intermetallic SrYIr4 [F-43m, #216], zirconium-on-yttrium substitution, 1 in 4
functional: r2SCAN
density of electronic states g(E) within roughly 0.4 eV on either side of the Fermi level: 0.700 states/eV per atom

hafnium niobium tin sulfide HfNbSn2S8 [P3m1, #156]
functional: LDA
density of electronic states g(E) within roughly 0.4 eV on either side of the Fermi level: 0.223 states/eV per atom

GeSiC [P1, #1], antimony-on-germanium substitution (site 3 of 4), 1 in 8
functional: r2SCAN+SOC
density of electronic states g(E) within roughly 0.4 eV on either side of the Fermi level: 0.152 states/eV per atom

intermetallic CaRhIrSn2 [P4/nmm, #129], indium-on-tin substitution (5-fold site), 12.5% In
functional: PBEsol
density of electronic states g(E) within roughly 0.4 eV on either side of the Fermi level: 0.474 states/eV per atom